Crystal	Case	Functional	Remark	Result
aqueous [Mn(OH)(H2O)5]⁺	octahedral, sextet	ωB97M-V/SMD//B3LYP-D4 with no outer waters	-	Mn IAO atomic charge 1.44 e; average H2O ligand charge (IAO) 0.07 e; q_IAO(OH ligand) -0.80 e; most positive IAO partial charge among the hydrogen atoms 0.430 e; atomic spin population of manganese 4.79
wurtzite aluminium nitride	defect pair of an oxygen-for-nitrogen substitution and a nitrogen-site vacancy, charge -1, spin 1/2, about Cs symmetry, nucleus: O with 3 Al at 1.81 to 1.89 Å, part of the defect, 2.54 Å from the atom with the most spin	PBEsol on HSE06 geometries	-	isotropic ¹⁷O hyperfine constant A_iso 1.90 MHz; b(¹⁷O) in A∥ = a + 2b -0.25 MHz; eQV_zz/h at the ¹⁷O nucleus 2.45 MHz; atomic spin population (Voronoi partitioning) 0.008 electrons
H3O⁺-assisted cleavage of the B–O bond by HF in water for the B(OH)2-OB(OH)2 cluster model of B2O3	3 further explicit waters, etchant at 1 mol/L, its parts already together, associative path	PBE0-D3(BJ)/SMD//B3LYP-D4	this method missed its lab check	ΔG(separated reactants → reactant complex) at 25 °C 27.4 kJ/mol; Gibbs free energy of the first transition state (B-F bond formation and 3 H transfers) relative to the separated reactants at 25 °C 52.9 kJ/mol; Gibbs free energy of the first intermediate (adduct) relative to the separated reactants at 25 °C 15.0 kJ/mol; ΔG(separated reactants → adduct Int2) at 25 °C 25.0 kJ/mol; free energy of the third transition state (B-O bond breaking) with respect to the isolated reactants at 25 °C 35.7 kJ/mol; relative free energy of the product complex (PC) at 25 °C, with the sum of the isolated reactants set to zero 10.3 kJ/mol
TiN (100), bare	reaction RuO4 → RuO3* + O* at a full inhibitor layer of trimethoxy(propyl)silane (bound by Si(nPr)(OMe)3 → SiC5H13O2* + CH3O*; 1.7 per nm²), less one molecule per cell,, 1.78 nm² cell, gas at 10 Pa	transition-state theory on r2SCAN+rVV10	not checked against measurements; from a constrained structure, not a true saddle; its electronic state is in doubt; with estimated vibrations	decadic logarithm of the reaction probability per incident molecule at 250 °C 0.0
clean GaN (10-10)	reaction AsH3(g) → AsH2* + H* (dissociative adsorption; AsH2 goes to the Ga atom and H to the N atom) at two bonded surface atoms (bare Ga and bare N), 1.32 nm² cell	RPBE//r2SCAN+rVV10	not checked against measurements	ΔE_ads before reaction (negative if bound) -0.25 eV; energy of the product relative to the separated reactants -1.90 eV
L10 TiGa	r2SCAN structure	HSE06	-	resistivity–mean free path product for transport along a, constant-λ approximation 9.12 ×10⁻¹⁶ Ω m²; product of bulk resistivity and electron mean free path for current along c, with constant mean free path 13.2 ×10⁻¹⁶ Ω m²; ρλ product (constant mean free path, from the direction-averaged conductivity) 10.2 ×10⁻¹⁶ Ω m²
bilayer of H-WSTe (S-W-Te from the bottom) on WSe2 in AbA AcA stacking	sites lettered from the bottom, anions in capitals, strained to a common lattice	rev-vdW-DF2	not checked against measurements; sensitive to the choice of valence shells	relative energy with respect to AbA BaB stacking 74.60 meV per unit cell; interlayer spacing d (between the facing atomic planes) 3.660 Å
O interstitial near the amorphous Al2O3/amorphous InGaZn4O7 interface	1.4 Å into the amorphous Al2O3 from interface 2, bonded to 2 Al + 1 In at charge +1, bonded to 2 Al + 1 In at charge -2	TASK	one site in one model; the glass itself may hold the carrier; the defect moves or rebonds away from this site; its depth differs with its charge; the same calculation in HSE06 missed its lab check	(0/-2) charge transition level above the a-InGaZn4O7 VBM 0.48 eV
diffusion of the interstitial C along the Σ5 (310)[001] symmetric tilt grain boundary in L12 Al3Sc	-	RPBE	not checked against measurements	migration activation energy Ea,m parallel to [001] 1.18 eV; migration activation energy Ea,m parallel to [1-30] 1.75 eV; lowest-direction migration energy relative to bulk -0.57 eV; migration barrier in the easiest direction minus the bulk's, plus the segregation energy -1.32 eV
gas-phase reaction Ba(OMe)2 → Ba(OMe) + OMe	-	PBE0-D3(BJ)	-	Ba-L bond length in the reactant (L = leaving ligand, bound through O) 2.253 Å; total WMBO to the leaving ligand 0.32; k_rel (relaxed force constant) of the bond undergoing dissociation 176 N/m; Bader charge of the leaving ligand in the reactant -0.79 e; bond snapping energy (electronic, unrelaxed fragments) 380 kJ/mol
Hf0.5Zr0.5O2:Ti (Pca2₁, Ti on 6.25% of cation sites)	(111) film at -3% biaxial strain, one quasi-random Hf15Zr15Ti2O64 cell	PBEsol	not checked against measurements	mean static dielectric constant at fixed strain 24.2; film k value (static, out-of-plane, fixed strain) 26.6; mean optical dielectric constant 5.49; static dielectric constant along the long a axis at fixed strain 21.1; ε22(0), electronic plus ionic, at fixed strain 25.9; polar-axis (c) static dielectric constant, strain-clamped 25.6
gas-phase reaction Rh(thd)(cod) + H2 → RhH(cod) + Hthd	cod: 1,5-cyclooctadiene, thd: 2,2,6,6-tetramethyl-3,5-heptanedionato	transition-state theory on ωB97M(2)//PBE0-D3(BJ)	not checked against measurements; the saddle lies below the separated products; oxidative addition wasn't searched	log10 of the pseudo-first-order rate constant in s⁻¹ at 100 Pa of co-reactant and 200 °C -9.9; log10 of the pseudo-first-order rate constant in s⁻¹ at 100 Pa of co-reactant and 300 °C -6.8; log10 of the pseudo-first-order rate constant in s⁻¹ at 100 Pa of co-reactant and 400 °C -5.2
non-crystalline HfO2 with 6.7 surface OH groups per square nanometer	reaction O-H* + HfCl4 → O-HfCl3* + HCl at a full inhibitor layer of butylphosphonic acid (bound by BuPO3H2 + OH* → PC4H10O3* + H2O; 3.3 per nm²), 1.19 nm² cell	rev-vdW-DF2//r2SCAN+rVV10	not checked against measurements; one patch of a glass that a learned potential made	ΔEr for forming the adsorbed products from the non-interacting reactants -0.24 eV; reaction energy between isolated reactants and isolated products -0.51 eV
decomposition of adsorbed CO2 to adsorbed CO and adsorbed O on silicon-terminated tetragonal MoSi2(112) with 12.1 preadsorbed oxygen atoms per square nanometer	1.24 nm² cell	harmonic transition-state theory on optB88-vdW//rev-vdW-DF2	the same calculation in rev-vdW-DF2 missed its lab check on clean surfaces' barriers; the surface itself rearranges; the layer has a lower arrangement that the search missed; the barrier may be too high, as the path starts above the reactants' lowest state; the layer rearranges into a higher form than its reference, and a lower one may exist; may include a further rebuilding of the surface	log10(k1/s⁻¹), forward step, T = 200 °C 4.1; log10(k1/s⁻¹), forward step, T = 300 °C 5.7; log10(k1/s⁻¹), forward step, T = 400 °C 6.8
H-terminated Si(100)-(2×1) (one H per dimer atom)	etch step (*Si)2(*SiH)SiH + NF2(g) → (*Si)2(*SiH)Si• + NHF2(g) (NF2• taking H), 1.18 nm² cell	RPBE//r2SCAN+rVV10	not checked against measurements	energy of adsorption before reaction (negative = favourable) 0.16 eV; ΔE_rxn with reactants and products at infinite separation 0.18 eV; energy change on forming the adsorbed products from the separated reactants 0.30 eV; E_des of the gaseous product -0.12 eV
bare cubic TaN(100), distorted	O atom (in CHO2; bonded to C, and to Ta of the surface; one of 2 alike) of reacted HCOOH (split into CHO2 (on Ta) and H (on N)), coverage 0.65 per nm²	PBEsol ΔSCF on r2SCAN+rVV10 geometries	its lab check passed, but had no case like this; the thin slab distorts; the surface is metastable, as it has a lower form; the slab is probably too thin, so it may be 0.4 eV off; other products may be lower	O 1s core-level binding energy (CLBE, Fermi-level reference, aligned to one measured peak) 532.59 eV